According to ωB97M-V//ωB97X-D3(BJ), the unimolecular decomposition of the free ReO3(OH) cation to O + ReO2(OH)⁺ (remark: not checked against measurements) has a dissociation energy at 0 K of 3.61 eV.